- beta-PtI2: hybrid DFT (HSE06) calculated direct gap E_g^dir 2.09 eV